First-principles data

crystal  case  functional  result
α-As2Se3  O_Se center, Wyckoff position 4e, coordinated by 2 As at 2.41 Å on average  r²SCAN+rVV10  nearest-neighbor O-As distance (charge state 0) 1.80 angstrom; O off-site displacement, q = 0 0.64 angstrom; nearest-neighbor O-As distance (charge state -2) 1.77 angstrom; O off-site displacement, q = -2 0.68 angstrom
ZB GaAs  O_i center  HSE06  nearest-neighbor O-As distance (charge state 0) 1.76 angstrom; nearest-neighbor O-Ga distance (charge state -2) 2.05 angstrom